- gas-phase oxidative addition of SiHCl₃ to Ru(tmm)(CO)₂ to give RuH(SiCl₃)(tmm)(CO)₂, tmm: trimethylenemethane: ωB97X-D3(BJ) (remark: a species has a lower, rearranged form; the bond is only partly broken in the product) reaction entropy at 298 K and 1 bar -181.8 J/(mol K), zero-point contribution to the reaction enthalpy 5.0 kJ/mol
- amorphous 1:3:2 indium-gallium-zinc oxide, Zn atom (bonded to 5 O; to 4 O without the defect; 3.70 Å from the defect) at an O vacancy holding one H (charge +1; as H on metal; the missing O was bonded to 2 Ga and 1 Zn; nearest metals Ga at 1.8 Å, Zn at 2.0 Å, Ga at 2.8 Å, Zn at 3.3 Å and Ga at 3.5 Å): HSE06 on r²SCAN geometries (remark: such values missed their lab check; a learned potential made the glass; includes a lasting rearrangement of the glass) quadrupole coupling C_Q of ⁶⁷Zn -20.1 MHz
- alpha-Al₂O₃, Mg–C complex (Mg_Al–C_Al), charge +2, spin 1, about C1 symmetry, nucleus: O with 3 Al at 1.86 to 2.06 Å, 2.75 Å from the atom with the most spin: HSE06 hybrid DFT isotropic ¹⁷O hyperfine coupling a -25.0 MHz, axial ¹⁷O hyperfine coupling b (A∥ = a + 2b) -58.7 MHz, quadrupole coupling eQVzz/h of ¹⁷O -12.2 MHz, field-gradient asymmetry η 0.23, net spin on the atom (in its Voronoi cell) 0.752 electrons, net s spin on the atom (in its PAW sphere) 0.012 electrons
- SiO₂(101) (α-cristobalite) with a surface hydroxyl density of 4.9 nm⁻² in the form of single silanols, etch step (*O)2SiF2 + HF(g) + NH3(g) → (*O)SiF3 + *OH + NH3(g) (HF breaking the Si-O back bond, with NH3 as the proton's relay; once the site has reacted with 1 HF), 1.63 nm² surface cell: transition-state theory on ωB97M-V//r²SCAN+rVV10 with a CCSD(T) cluster correction (remark: r2SCAN+rVV10 missed its lab check on barriers; a higher saddle may lie on the way; the products lie above the transition state) log10 of the rate constant of crossing the barrier in s⁻¹ (from the adsorbed state, 25 °C) 4.8, log10 of the rate constant of crossing the barrier in s⁻¹ (from the adsorbed state, 250 °C) 8.4, log10 of the rate constant of crossing the barrier in s⁻¹ (from the adsorbed state, 600 °C) 10.4
- amorphous In-Ga-Zn oxide (In:Ga:Zn = 1:4:1), O atom (bonded to 1 In, 1 Ga and 1 Zn; 3.53 Å from the defect) at an O vacancy holding two H (charge +2; as one H on metal and a hydroxyl; the missing O was bonded to 1 In, 1 Ga and 2 Zn; nearest metals Zn at 1.9 Å, Zn at 2.0 Å, Ga at 2.2 Å, In at 2.4 Å and Ga at 3.5 Å): LAK on r²SCAN geometries (remark: such values missed their lab check; a learned potential made the glass; the structure isn't a minimum in HSE06) quadrupole coupling C_Q of ¹⁷O 5.20 MHz
- the reaction CoCl2* → CoCl* + Cl* on Co/Si-terminated CoSi(100) precovered with 8.5 Cl per nm², 1.17 nm² cell: rev-vdW-DF2 (remark: this method missed its lab check on clean surfaces' barriers; the barrier may be too high, as the path starts above the reactants' lowest state; the surface itself rearranges; the layer rearranges into a higher form than its reference, and a lower one may exist; only an estimate, as no saddle converged) energy of the transition state less that on the clean surface, both relative to the gas 3.41 eV
- reaction MoCp(NO)* → Mo(NO)* + (Cp)* on Mo(111): rev-vdW-DF2 (remark: this method missed its lab check) activation barrier from the adsorbed reactant 0.56 eV
- sphalerite (ZnS), interstitial H atom, total spin moment of 0 μB in the +1 charge state and 1 μB in the 0 charge state: DD-r²SCAN (remark: one charge is never the lowest (negative U)) mass-weighted displacement ΔQ between the charge states (+1/0) 7.65 amu^½ Å, largest displacement of an atom between the charge states (+1/0) 2.28 Å
- pre-reaction complex of the gas-phase ligand exchange Ti(C₂H₅)₂F₂ + Zn(C₂H₅)₂ → Ti(C₂H₅)₃F + Zn(C₂H₅)F, S = 0: ωB97X-D3(BJ) Zn-F distance (bond that the reaction forms) 2.81 Å, Zn-F Mayer bond order (bond that the reaction forms) 0.04
- amorphous 4:2:3 indium-gallium-zinc oxide, O atom (bonded to 2 In and 2 Ga; 3.37 Å from the defect) at an O vacancy with one H 2.2 Å away (charge -1; as H on metal; the missing O was bonded to 2 In and 2 Ga; the metals nearest to the vacant site are In at 1.5 Å, Zn at 1.7 Å, In at 2.3 Å, Ga at 2.8 Å and Ga at 3.7 Å): LAK on r²SCAN geometries (remark: such values missed their lab check; a learned potential made the glass; metals trap two of the electrons, and in HSE06 such forms are almost never as stable as charge +1) quadrupole coupling C_Q of ¹⁷O 2.55 MHz
- pre-reaction complex of the gas-phase protolysis Si(CH₃)(OH)₃ + H₂O → Si(OH)₄ + CH₄, S = 0: ωB97M-V//ωB97X-D3(BJ) (remark: not checked against measurements) enthalpy at 298 K relative to the separated reactants -30.9 kJ/mol
- interstitial K in amorphous HfO₂, net charge +1, Fermi energy at midgap, cell average over ground-state sites: HSE06 on r²SCAN geometries (remark: not checked against measurements; a learned potential made the glass; the glass settled further in some cells) solution energy (against a free K atom) -2.28 eV